First-principles data

CH adsorbed on Si-terminated tetragonal MoSi2(112), surface cell area 1.24 nm² by rev-vdW-DF2 -> Φ at 0.8 adsorbates per nm² 4.45 eV, average Bader charge per adsorbate at a coverage of 0.8 nm⁻² -1.67 e, Φ at 3.2 adsorbates per nm² 4.19 eV, average Bader charge per adsorbate at a coverage of 3.2 nm⁻² -1.69 e, Φ at 9.7 adsorbates per nm² 3.45 eV, average Bader charge per adsorbate at a coverage of 9.7 nm⁻² -1.79 e
the reaction Al(CH3)2* + MoOCl3* → Al(CH3)2Cl* + MoOCl2* on Mo(110) by rev-vdW-DF2 (remark: this method missed its lab check; further bonds break past the saddle) -> activation energy relative to the separately adsorbed reactants 0.13 eV
amorphous SiO2 surface with an OH density of 4.1 nm⁻², etch step (*O)2SiF(OH) + HF(g) + H2O(g) → (*O)SiF2(OH) + *OH + H2O(g) (HF breaking the Si-O back bond, with H2O as the proton's relay), 1.45 nm² cell, Si site starting with one 1.59 Å bond to F and 1.59, 1.61 and 1.63 Å bonds to O by RPBE//r2SCAN+rVV10 (remark: not checked against measurements; a better way to the gas may need less; one patch of a glass that a learned potential made; one site of one small amorphous model; the reference surface relaxed to a lower form; the surface is metastable, as it has a lower form) -> desorption energy of the gaseous reaction product 0.29 eV
Ge-alloyed polar Pca2₁ ZrO2 with Ge on 6.25% of cation sites, epitaxially strained to the (001) plane of the polar phase at -3% biaxial strain, in its own lowest-energy orientation, single Zr30Ge2O64 SQS by DFT (LDA) (remark: not checked against measurements) -> theoretical Eg (counting any defect levels) 3.70 eV
baddeleyite (zirconium(IV) oxide), Fe_Zr, charge 0, spin 2, about C1 symmetry, nucleus: Fe with 6 O at 1.82 to 2.31 Å, part of the defect and with the most spin by PBEsol on HSE06 geometries (remark: the ground state is unsure) -> integrated spin magnetization in the atom's Voronoi volume 3.268 electrons
H-covered Si(001)-2×1, band of the Si-H stretch of SiH bonded to three Si (2 modes per cell) at the reacting site before the step BH3(g) + H* → BH2* + H2(g) (at a surface Si atom), 2.4 nm² cell by DFT (PBEsol) -> intensity-weighted harmonic frequency ΣI_iω_i/ΣI_i 2095 cm-1
organosilica glass (SiCOH) with Si:CH3 = 3:2 (model composition Si27C18O45H54), reaction Si-O + CH3OH → Si-OCH3 + H-O of one molecule with one Si-O bond, with the unreacted molecule near a typical 1.62 Å bond between the Si to be attacked (4 O neighbors) and the leaving O (2 Si neighbors, bond angle 145°) by r2SCAN+rVV10 (remark: the glass is a bond-switching model) -> leaving-group distance d(Si–O_lg) at the attacked Si 1.62 Å, Si(attacked)–O(molecule) distance 5.14 Å, separation of the migrating hydrogen from the molecule-derived oxygen 0.97 Å, d(O_leaving–H_transferred) 5.62 Å
amorphous indium gallium zinc oxide with an atomic ratio of In:Ga:Zn = 1:3:2, O atom (bonded to 2 Ga and 2 Zn; 3.48 Å from the defect) at interstitial H (charge +1; as a hydroxyl; nearest metals Ga at 2.4 Å, Zn at 2.6 Å, In at 2.6 Å, Ga at 2.7 Å and Zn at 2.9 Å) by HSE06 on r2SCAN geometries (remark: such values missed their lab check; a learned potential made the glass; the sign means little, as η is near 1) -> ¹⁷O NMR quadrupolar coupling parameter C_Q -2.01 MHz
wurtzite AlN with Mg on 8.33% of the cation sites and Ti on 8.33% of the cation sites, (0001) film at +3% biaxial strain, one quasi-random Al40Mg4Ti4N48 cell, single domain by DFT (LDA) (remark: not checked against measurements) -> second-order elastic constant C11 317 GPa, second-order elastic constant C12 114 GPa, second-order elastic constant C13 120 GPa, second-order elastic constant C33 195 GPa, second-order elastic constant C44 121 GPa
amorphous GaZnO_x (Ga/Zn = 1/2), Ga atom (bonded to 4 O; 3.67 Å from the defect) (the higher in coupling of 2 such) at an O vacancy holding one H (charge -1; as H on metal; the missing O was bonded to 2 Ga and 2 Zn; nearest metals Ga at 1.8 Å, Zn at 2.6 Å, Zn at 2.8 Å, Zn at 3.3 Å and Zn at 3.4 Å) by DFT (r2SCAN) (remark: such values missed their lab check; a learned potential made the glass; metals trap two of the electrons, and in HSE06 such forms are almost never as stable as charge +1; includes a lasting rearrangement of the glass) -> ⁷¹Ga quadrupolar coupling constant C_Q 21.5 MHz, quadrupole asymmetry parameter η 0.82
a-Si3N4 surface bearing 4.3 NH2 groups and 4.3 NH groups per nm², reaction NH2* + OctPO3H2 → C8H18O3P* + NH3 (OctPO3H2 = octylphosphonic acid), 2.33 nm² supercell by HSE06-D3(BJ)//r2SCAN+rVV10 (remark: not checked against measurements; its edge-sharing tetrahedra may be unusually reactive; one patch of a glass that a learned potential made; other bonds change too; the slab has a lower form) -> ΔE, separated reactants → adsorbed products -2.24 eV, reaction energy including product desorption, relative to the separated reactants -1.36 eV, reaction energy for desorption of the gaseous product 0.88 eV
FeB-type titanium monosilicide, relaxed using the r2SCAN functional, b the shortest axis and a the longest by DFT (PBEsol) -> Sharvin conductance per unit area through the (001) plane 0.243 ×10¹⁵ S/m², Sharvin conductance per unit area through the (100) plane 0.246 ×10¹⁵ S/m², Sharvin conductance per unit area through the (010) plane 0.258 ×10¹⁵ S/m², Sharvin conductance per unit area through the (110) plane 0.253 ×10¹⁵ S/m², Sharvin conductance per unit area through the (101) plane 0.251 ×10¹⁵ S/m², Sharvin conductance per unit area through the (011) plane 0.257 ×10¹⁵ S/m²
gas-phase ligand exchange between TiCl4 and Al(C2H5)3 to form Ti(C2H5)Cl3 and Al(C2H5)2Cl by transition-state theory with Eckart tunneling on PBE0-D3(BJ)//ωB97X-D3(BJ) (remark: not checked against measurements; overstated, as the saddle lies below the reactants) -> log10 of the high-pressure-limit rate constant (cm³ molecule⁻¹ s⁻¹) at 100 °C -12.8, log10 of the high-pressure-limit rate constant (cm³ molecule⁻¹ s⁻¹) at 200 °C -13.4, log10 of the high-pressure-limit rate constant (cm³ molecule⁻¹ s⁻¹) at 300 °C -13.7, log10 of the high-pressure-limit rate constant (cm³ molecule⁻¹ s⁻¹) at 400 °C -13.9
InGaZnO4 quenched into the amorphous state at 270 K ps⁻¹, O atom (bonded to 3 In and 2 Zn; 2.92 Å from the defect) at an O vacancy holding one H (charge +1; as H on metal; the missing O was bonded to 2 In and 2 Zn; nearest metals Zn at 2.0 Å, Zn at 2.0 Å, In at 2.1 Å, Zn at 3.2 Å and Ga at 3.3 Å) by DFT (r2SCAN) (remark: not checked against measurements; a learned potential made the glass; includes a lasting rearrangement of the glass; without the cell's charged background, about 0.2 eV higher per unit of positive charge; with the core hole its sign may differ) -> initial-state contribution to the O 1s binding energy shift from the average over O atoms in the defect-free film -0.10 eV, O 1s binding energy shift without final-state effects, relative to the same atom in the absence of the defect 0.17 eV
gaseous ZrCpCl2, name: dichloro(cyclopentadienyl)zirconium by ωB97M-V//ωB97X-D3(BJ) (remark: a ground state's spin is unsure; spin-contaminated) -> ΔE for anion relaxation from the neutral equilibrium structure -0.16 eV
amorphous Ta2O5, one He atom, at one cell's lowest site, centred 2.55 Å from the nearest atom of the undisturbed glass, closest contact He to O 2.59 Å, at rest by r2SCAN+rVV10 (remark: a learned potential made the glass) -> Bader effective charge of helium -0.02 e, maximum displacement magnitude among the glass matrix atoms 0.06 Å, glass-network distortion energy ΔE_dist 0.01 eV
nitrided SiO2 layer on the basal faces of 4H-SiC, Si atom (bonded to 2 O at 1.56 to 1.61 Å, 1 H at 1.65 Å and 1 N at 1.66 Å; 3.0 Å from the defect's centre; 1.4 Å into the amorphous SiO2 from the interface at the Si face (0001) of 4H-SiC) at an O vacancy (charge +2; 2.0 Å into the amorphous SiO2 from the interface at the Si face (0001) of 4H-SiC) in a stack by r2SCAN ΔSCF on HSE06 geometries (remark: atoms' shifts narrowly missed their lab check; one small model of the interface; atoms move off their sites; the frozen core made Si's shifts 12% too large in test molecules; includes this model's interface dipole) -> Si 2p CLS vs. the mean BE inside defect-free 4H-SiC 2.77 eV
gaseous Mg(NH2), name: amidomagnesium by ωB97M-V without VV10//ωB97X-D3(BJ) (remark: not checked against measurements) -> mean static electronic polarisability 9.68 Å³
interstitial H in a non-crystalline In-Ga-Zn mixed oxide (In:Ga:Zn = 2:1:2 by moles of metal), Ga–H–In bridge in charge state -1, Ga–H 1.69 Å, H–In 1.94 Å, min. H···O separation 2.27 Å by DFT (r2SCAN) (remark: a learned potential made the glass; this method's wavenumbers just missed their lab check) -> highest harmonic wavenumber of H 1537 cm-1, QB(H) -0.48 e
amorphous In-Ga-Zn oxide (In:Ga:Zn = 1:2:1), Ga atom (bonded to 4 O; 3.63 Å from the defect) at an O vacancy (charge 0; the missing O was bonded to 1 In, 2 Ga and 1 Zn; nearest metals In at 1.4 Å, Ga at 1.8 Å, Zn at 2.5 Å, Ga at 2.5 Å and Ga at 3.5 Å) by HSE06 on r2SCAN geometries (remark: such values missed their lab check; a learned potential made the glass; the sign means little, as η is near 1) -> ⁷¹Ga quadrupolar coupling constant C_Q 10.7 MHz
Ge(100)-(2×1) surface made up of H–Ge–Ge–OH dimers with all OH groups on one side of the row, band of the Ge-O stretch of OH bonded to Ge (2 modes per cell) at the reacting site before the step O-H* + Hf(NEtMe)4 → O-Hf(NEtMe)3* + HNEtMe, cell area 1.3 nm² by DFT (PBEsol) (remark: not checked against measurements; rough, from few k-points) -> in-plane infrared intensity Ix + Iy per cell 79 km/mol
gas-phase dissociative ionization e⁻ + AlMe2(AsH3) → AlMe(AsH3) + CH3⁺ + 2 e⁻ by B2GP-PLYP-D3(BJ)//ωB97X-D3(BJ) (remark: not checked against measurements) -> thermodynamic threshold energy at 0 K 11.82 eV
dissociation of adsorbed AlBrI into adsorbed AlBr and I on the Al/Sc-terminated Al3Sc(111) surface by rev-vdW-DF2 -> transition-state Al–I bond length for the bond being broken 3.02 Å, rigid-slab imaginary frequency at the first-order saddle point, given as a positive number 58 cm-1, net adsorbate charge at the transition state from Bader analysis -0.73 e, ΔZPE‡ (forward) -0.01 eV
Si on Ti's site in amorphous Ti42C17N41, mean over sites by PBEsol on r2SCAN geometries (remark: not checked against measurements; a learned potential made the glass) -> substitution energy relative to bulk Si and bulk Ti 2.34 eV